First-principles data

[DFT-PBEsol] monoclinic WMoP₂As₂ (#8): electronic density of states near the Fermi level (within about 0.2 eV) = 0.185 states/eV per atom